Computed values

LaPdCd2 [Cmcm], r2SCAN structure, axes a < c < b | r²SCAN with spin–orbit coupling | average carrier speed at the Fermi level 5.38 ×10⁵ m/s